* amorphous Ga-Zn oxide (Ga:Zn = 1:5), Zn atom (bonded to 4 O; 2.75 Å from the defect) at an O vacancy holding one H (charge +1; as H on metal; the missing O was bonded to 1 Ga and 2 Zn; nearest metals Zn at 1.7 Å, Zn at 1.9 Å, Ga at 2.4 Å, Zn at 2.8 Å and Zn at 2.8 Å): HSE06 on r²SCAN geometries (remark: such values missed their lab check; a learned potential made the glass) quadrupole coupling C_Q of ⁶⁷Zn -15.2 MHz
* amorphous ternary oxide containing indium and zinc in a mole ratio of 1 to 1, Zn atom (bonded to 4 O at 1.90 to 2.06 Å), defect-free, quenched sample 5: r²SCAN (remark: such values missed their lab check; a learned potential made the glass) quadrupole coupling C_Q of ⁶⁷Zn -23.3 MHz, field-gradient asymmetry η 0.55
* amorphous In-Zn oxide (In:Zn = 1:3), Zn atom (neighbours O at 1.98, 2.00 and 2.03 Å; H at 1.59 Å; nearest metal Zn at 2.92 Å; 1.59 Å from the defect) at an O vacancy holding one H (charge -1; as H on metal; the missing O was bonded to 1 In and 3 Zn; nearest metals In at 1.7 Å, Zn at 1.9 Å, Zn at 2.0 Å, Zn at 2.2 Å and Zn at 3.1 Å): r²SCAN (remark: such values missed their lab check; a learned potential made the glass; it may ionize in a larger cell; metals trap two of the electrons, and in HSE06 such forms are almost never as stable as charge +1; the sign means little, as η is near 1) quadrupole coupling C_Q of ⁶⁷Zn 16.5 MHz, field-gradient asymmetry η 0.94
* a-InGaZnO (In:Ga:Zn = 1:1:2), Zn atom (bonded to 4 O; 3.13 Å from the defect) at interstitial H (charge +1; as a hydroxyl; nearest metals Ga at 2.5 Å, In at 2.6 Å, In at 2.7 Å, Ga at 2.9 Å and Zn at 3.0 Å): r²SCAN (remark: such values missed their lab check; a learned potential made the glass) quadrupole coupling C_Q of ⁶⁷Zn -24.5 MHz, field-gradient asymmetry η 0.61